Calculated properties

Crystal; Symmetry; Method; Formation enthalpy [eV atom⁻¹]
KLi2P9; P1; HSE06 hybrid DFT; -0.34
CsCuTeSe3; No. 198; r2SCAN meta-GGA; -0.52